Simulation summary

tetragonal HfFeGe (P4/nmm) | GGA-PBEsol | lowest optical phonon at the zone centre (negative if imaginary) 88.75 cm⁻¹
orthorhombic LaRuIn₄ (Pmma) | GGA-PBEsol | lowest optical phonon at the zone centre (negative if imaginary) 56.89 cm⁻¹
tetragonal Zr₂Ge (I4/mcm) | PET-MAD-S 1.6 (machine-learned potential) | lowest optical phonon at the zone centre (negative if imaginary) 110.1 cm⁻¹
cubic Ba₂FeBiO₆ (Fm-3m) | MACE-MPA-0 (machine-learned potential) (remark: not the ground state) | lowest optical phonon at the zone centre (negative if imaginary) -37.20 cm⁻¹
orthorhombic Sc₂IrCoGa₄ (Amm2) | GGA-PBEsol | lowest optical phonon at the zone centre (negative if imaginary) 84.25 cm⁻¹
KIn2ClBr2 (I4/mmm) | GGA-PBEsol | lowest optical phonon at the zone centre (negative if imaginary) 14.74 cm⁻¹ | mean electronic relative permittivity 5.348 | long-wavelength refractive index (mean over directions) 2.313
monoclinic FeIr₂Ni₈ (C2/m) | MACE-MPA-0 (machine-learned potential) | lowest optical phonon at the zone centre (negative if imaginary) 110.4 cm⁻¹
PoSbBr (P3m1) | PET-MAD-S 1.6+D3(BJ) (machine-learned potential) | lowest optical phonon at the zone centre (negative if imaginary) 61.89 cm⁻¹
trigonal AuSnAs (P3m1) | SevenNet-0 (machine-learned potential) | lowest optical phonon at the zone centre (negative if imaginary) 58.69 cm⁻¹
tetragonal Sc₂AgGa₂ (P4/mbm) | MACE-MPA-0 (machine-learned potential) | lowest optical phonon at the zone centre (negative if imaginary) 49.85 cm⁻¹
monoclinic Au₄AgSn (C2/m) | SevenNet-0 (machine-learned potential) | lowest optical phonon at the zone centre (negative if imaginary) 20.90 cm⁻¹
tetragonal RbCaF₃ (P4/mbm) | PET-MAD-S 1.6 (machine-learned potential) | lowest optical phonon at the zone centre (negative if imaginary) 56.01 cm⁻¹